With r2SCAN meta-GGA, we obtain for Ti5Sn (space group Cmcm) a density of 5.53 g/cm³, an energy above competing phases of 25 meV/atom, a cohesive energy of 4.65 eV/atom and a states at Fermi level of 0.78 per eV per atom.